First-principles data

formula & space group & theory & m$_{h}$* (harmonic average over directions) [m_0] \\
\hline
AsClS & P6$_{3}$mc, hexagonal & PBEsol+D3(BJ) & 0.985 \\